First-principles data

Task: estimate the DFT (r2SCAN) result for Sn on Ru's site at the coherent twin boundary on (10-11) in Ru [P63/mmc] (remark: not checked against measurements).
Answer: segregation energy E_seg at the fault-plane site with the smaller atomic volume, negative if segregation is favourable -0.180 eV and minimum segregation energy among sites near the fault, negative if attractive -0.181 eV

Q: What does RPBE on rescaled rev-vdW-DF2 geometries give for Al in place of one Sc atom 2.6 Å below the Sc-terminated ScSi(010) surface (axes c < a < b) (remark: the same calculation in rev-vdW-DF2 missed its lab check on pure metals; reference state: run without spin, though it may be magnetic)?
A: The segregation energy E_seg with respect to the same type of site at a depth of 4.8 Å (negative if this site is favoured) is 0.02 eV.